* monolayer α-In2Se3 (tetrahedral In down) on MoSi2(110): r2SCAN+rVV10 (remark: the sheet didn't stay whole) unrelaxed work of adhesion 1.90 J/m², interfacial separation d_int 2.39 Å, work function Φ of the contact 4.19 eV, vacuum level (VL) shift due to the added sheet 1.06 eV
* graphite/ML Sb2Te3 junction: r2SCAN+rVV10 unrelaxed work of adhesion 0.281 J/m², interfacial separation d_int 3.59 Å, work function Φ of the contact 4.34 eV, vacuum level (VL) shift due to the added sheet 0.290 eV